First-principles data

cooperite (platinum monosulfide), +1.5% biaxial strain in the (001) plane / r2SCAN meta-GGA / length of lattice vector a 3.549 angstrom / lattice constant c 6.040 angstrom / calculated density 9.916 g/cm3 / mean nearest-neighbour distance 2.330 angstrom / d_min(S–first shell) 2.330 angstrom / maximum distance from S to its first-shell neighbors 2.330 angstrom; vs measured: unstrained PtS (cooperite, P42/mmc): a = 3.47, c = 6.1 Å; unstrained PtS (tetragonal, P42/mmc): density = 10.25 g/cm³ (298 K)